{"formula": "AgAuS(110) surface", "sg": "P4122", "xc": "BEEF-vdW, on RPBE's structures", "remark": "relaxed again to a volume 9% larger than its try's", "E_ads of CO (BEEF-vdW) [eV]": -0.52}